r2SCAN meta-GGA run on KIn₂Ga₂(100) surface (space group I4/mmm, #139), 11.5 Å thin film (remark: doubtful: it includes the strain energy of another functional's geometry) finished: surface energy = 0.53 J/m2
GGA-PBE run on β-Sn₃N₄(0001) surface, 3.4 Å thin film (remark: doubtful: it includes the strain energy of another functional's geometry) finished: surface energy = 0.92 J/m2